When monoclinic AgCdCuSe2SiTe2 [C2] (in the CuAgZnSiSe2Te2 lattice) is calculated with GGA-PBEsol, the calculated direct band gap is 0.263 eV.
We ran OFR2 on Mg3TeSe2 [Immm] (-2% biaxial strain in the (010) plane) and found that its hole effective mass (harmonic mean over directions) is 0.450 mₑ, its strain-induced change in total energy is 8.112 meV atom⁻¹ and its ⟨σ_∥⟩ (tension positive) is -3.122 GPa.